Calculated properties

Within DFT-PBEsol, Ni2CuSn [Ama2] (+1% biaxial strain in the (001) plane) is found to have a d_max from Cu to its first coordination shell of 2.814 Å and a relative change in the (001) interplanar spacing of -0.973 %.